1. trigonal Ca2Co4Al9Si5 [P-3m1]: DFT (r2SCAN) volume per atom 16.8 Å3/atom
2. defect chalcopyrite HgGa2Te4 [I-4], (102) surface: r²SCAN+rVV10 ionization potential (semilocal DFT) 5.51 eV, semilocal EA 4.36 eV
3. hexagonal ReRh2Ir [P63/mmc], (0001) facet: RPBE energy of nitrogen adsorption with the revised Perdew–Burke–Ernzerhof (RPBE) functional -0.10 eV, energy of oxygen adsorption with the revised Perdew–Burke–Ernzerhof (RPBE) functional 0.58 eV, ΔE_N* − ΔE_O* (RPBE) -0.67 eV
4. trigonal Zr2TlPbN [P3m1]: DFT (r2SCAN) volume per atom 21.4 Å3/atom
5. tetragonal CaRu [P4/mmm]: r²SCAN+rVV10 volume per atom 19.6 Å3/atom
6. monoclinic Cs2PbO2 [P21/c], (11-1) facet: r²SCAN+rVV10 E_surf 0.30 J m-2
7. orthorhombic MgTeO4 [Cmmm]: DFT (r2SCAN) theoretical VBM–CBM gap 1.65 eV
8. cubic NiCuBe2 [Fm-3m]: DFT-PBE ΔEf -0.27 eV/atom
9. hexagonal LaThN2 [P63/mmc], (10-11) facet: DFT (r2SCAN) E_surf 1.22 J m-2
10. Sc5C2O3 [I4/mmm], (001) surface: DFT (r2SCAN) electron work function 1.26 eV
11. Dion–Jacobson layered perovskite CsSr2Nb3O10: DFT (r2SCAN) optical dielectric constant calculated with r2SCAN 4.28
12. orthorhombic Mn3Fe6Ga3Ge2 [Cmcm]: DFT (r2SCAN) max. atomic moment 3.47 Bohr magnetons, magnetisation μ0M 1.55 T, absolute value of the spin polarization at EF 25 %, FM stabilisation energy against the most favourable competing order 5 meV per magnetic atom
13. monoclinic lanthanum diphosphide [P21/c]: r²SCAN+rVV10 magnetic moment per atom 0.00 Bohr magnetons per atom
14. tetragonal BaCu4S3 [P4/mmm]: DFT (r2SCAN) ΔEf -0.75 eV/atom
15. orthorhombic ScCoSn [Pnma]: DFT (r2SCAN) volume per atom 18.5 Å3/atom
16. monoclinic TlCu2ICl2 [P21/m]: r²SCAN+rVV10 magnetic moment per atom 0.00 Bohr magnetons per atom
17. trigonal MgZrTeO6 [P312]: DFT (r2SCAN) magnetic moment per atom 0.00 Bohr magnetons per atom
18. half-Heusler LiAuSb: DFT (r2SCAN) volume per atom 21.1 Å3/atom
19. tetragonal lithium zinc germanate [I-4]: r²SCAN+rVV10 volume per atom 10.7 Å3/atom
20. cubic LiMg2Si [Fm-3m]: DFT (r2SCAN) crystal density 1.96 g/cm3, decomposition energy ΔEd (compound minus competing phases) 190 meV per atom, cohesive energy 2.44 eV/atom, density of states at the Fermi energy 0.46 per eV per atom
21. hexagonal MgNb2B6 [P6/mmm]: DFT (r2SCAN) volume per atom 9.4 Å3/atom
22. hexagonal Ti2InN [P63/mmc]: DFT (r2SCAN) ΔEf -1.21 eV/atom
23. orthorhombic RhPdAs [Pnma], spin-restricted: r²SCAN+rVV10 crystal density 10.58 g/cm3, cohesive energy 4.82 eV/atom, density of states at the Fermi energy 0.276 per eV per atom
24. monoclinic TlAg2AuTe2 [C2/m]: r²SCAN+rVV10 crystal density 9.38 g/cm3, decomposition energy ΔEd (compound minus competing phases) 32 meV per atom, cohesive energy 3.05 eV/atom
25. rhombohedral ThNH [R-3m]: hybrid DFT (HSE06) theoretical VBM–CBM gap 2.65 eV
26. orthorhombic KCuZrS3 [Cmcm]: DFT (r2SCAN) ΔEf -1.49 eV/atom
27. monoclinic Li2NiO3 [C2/m]: DFT (r2SCAN) magnetic moment per atom 0.00 Bohr magnetons per atom
28. Al36Ga12N48 doped with germanium and strained to −2%: HSE (32% exact exchange) with Kumagai-Oba charge correction energy depth of the (+/−) defect level 0.603 eV, effective correlation energy U -0.580 eV, optical ionization energy E_opt 2.53 eV
29. Ce7N8Te2 [C2/m]: r²SCAN+rVV10 magnetic moment per atom 0.00 Bohr magnetons per atom
30. tetragonal RuIr2Zn [I-4m2]: DFT (r2SCAN) volume per atom 13.8 Å3/atom
31. rhombohedral InGa(BO3)2 [R-3], (10-14) facet, against: GaAs: band alignment (HSE06, as a correction to r²SCAN+rVV10) conduction-band discontinuity ΔEC with respect to GaAs (HSE06 hybrid functional) 0.42 eV, HSE06 hole injection barrier from GaAs 3.63 eV, minimum band offset relative to GaAs (HSE06) 0.42 eV
32. tetragonal CaThGe3 [P-4m2], pair: Ca Th: PET-MAD, in a cluster expansion on structures that the potential relaxed and DFT didn't (remark: or higher) disordering temperature T_dis (MLIP-CE) 4000 K, temperature for complete loss of chemical long-range order from an MLIP cluster expansion (CE) 4000 K